Calculated properties

ScInCl4 [Pbcn]; r2SCAN+rVV10; electrons per atom (filled shells, Sc 3d) 1.5; electrons per atom (filled shells, In 5s) 1.9; band centre from the valence band top (filled shells, In 5s) -1.83 eV; electrons per atom (filled shells, In 5p) 0.7; electrons per atom (filled shells, Cl 3p) 5.4; band centre from the valence band top (filled shells, Cl 3p) -2.99 eV
Cr2ZnC [P6_3/mmc]; r²SCAN; permittivity at 633 nm (ε1) 8.6; permittivity at 633 nm (ε2) 25
Hf2TaIr [P4/mmm]; r²SCAN; resistivity times mean free path along worst axis 24.6 ×10⁻¹⁶ Ω m²
C16H12FeO2Se [P-1]; r2SCAN+rVV10; volume 10.7 Å³ per atom
AgVTeO6 [P-31c]; r²SCAN; field gradient Vzz (Te) 1.56 ×10²¹ V/m²; field gradient's asymmetry (Te) 0.00; field gradient Vzz (O) 7.79 ×10²¹ V/m²; field gradient's asymmetry (O) 0.67; quadrupole coupling size (O) 4.82 MHz; highest NQR line (O) 1.35 MHz
Ac3AuSiS7 [P6_3]; r2SCAN+rVV10; energy above hull 0.0 meV/atom; cohesive energy 5.37 eV/atom; density 6.37 g/cm³; formation energy with spin-orbit coupling -1.893 eV/atom
W5MoCr4 [P4/mmm]; r²SCAN; interband ε2 (0.5 eV) 42; interband ε2 (0.75 eV) 60; interband ε2 (1 eV) 78; interband ε2 (1.25 eV) 50; interband ε2 (1.5 eV) 34; interband ε2 (2 eV) 28
BaNi2As4 [Fddd]; r²SCAN; electrons per atom (filled shells, As 4p) 3.7; band centre from the Fermi level (filled shells, As 4p) -3.83 eV
TbCoGa [Pnma]; r²SCAN; largest spin moment within a sphere without 4f moments 1.06 μB; best other order less best altermagnet -21 meV per magnetic atom
Ti2VPd [Ama2]; r²SCAN; largest spin moment within a sphere 1.50 μB; best other order less best altermagnet -40 meV per magnetic atom
Rb2KNiF6 [I4/mmm]; r2SCAN+U; energy of formation -2.65 eV per atom
TlGeRuO6 [P312]; r²SCAN; electron density of states mass 4.4 m_e; effective density of conduction states at 300 K 2.3e+20 per cm³; distance to the next conduction band of its spin 0.17 eV; hole mass 2.8 m_e; hole density of states mass 3.3 m_e; effective density of valence states at 300 K 1.5e+20 per cm³